First-principles data

Compound	System	Method	Remark	Result
S substituting for Co at the coincidence interface of Si-terminated CoSi2(111) with Ta-terminated WC-type TaN(0001)	ground-state solute site, one solute per 0.86 nm² of interface, lattice-matched at 7:12 surface cells with a 10.9° twist, TaN strained by -2.2% and -2.2%	r2SCAN meta-GGA	an idealized interface, with no sites tried inside the TaN	smallest S-Si spacing around the S solute 2.39 angstrom; smallest S-Ta spacing around the S solute 2.41 angstrom; Bader charge on the S solute atom -1.20 e; Voronoi cell volume of the S solute 15.4 Å3
S substituting for Si at the Σ3 (111)[1-10] symmetric tilt grain boundary in fluorite NiSi2	most stable site, one solute atom per 0.88 nm²	r2SCAN meta-GGA	-	smallest S-Si spacing around the S solute 2.23 angstrom; smallest S-Ni spacing around the S solute 2.37 angstrom; Bader charge on the S solute atom -0.90 e; Voronoi cell volume of the S solute 18.8 Å3
S substituting for Co at the coincidence interface of Si-terminated CoSi2(111) with Si-terminated 3C-SiC(111)	ground-state solute site, one solute per 1.10 nm² of interface, lattice-matched at 9:13 surface cells with a 13.9° twist, SiC strained by 1.5% and 1.5%	r2SCAN meta-GGA	an idealized interface, with no sites tried inside the SiC	smallest S-Si spacing around the S solute 2.33 angstrom; Bader charge on the S solute atom -1.40 e; Voronoi cell volume of the S solute 15.0 Å3
S substituting for Ti at the metastable form of the coincidence interface of C54 TiSi2(001) with N-terminated wurtzite AlN(000-1)	most stable site, one solute atom per 0.79 nm², matched at 4:9 surface cells, rotated by 0.1°, AlN strained by 2.5% and 1.9%, with a the shortest axis and c the longest	r2SCAN meta-GGA	an idealized interface, with no sites tried inside the AlN; the clean interface may be only metastable	smallest S-Si spacing around the S solute 2.18 angstrom; smallest S-Ti spacing around the S solute 2.29 angstrom; smallest S-N spacing around the S solute 2.77 angstrom; smallest S-Al spacing around the S solute 2.85 angstrom; Bader charge on the S solute atom -1.26 e; Voronoi cell volume of the S solute 16.9 Å3